Computed values

Formula	Symmetry	Theory	Remark	Largest atomic moment [μB]	Magnetisation [T]	Lead of parallel spins over the best other order [meV per magnetic atom]
tetragonal Tl2CuO4	I4_1/a, no. 88	r2SCAN+U	-	0.65	0.00	-4
triclinic K4NaCaNi6O12	P1, no. 1	r2SCAN+U	the magnetic order is undecided	1.62	0.03	-20.8